trirutile zinc tantalate
functional: PBEsol
E_f: -2.60 eV atom⁻¹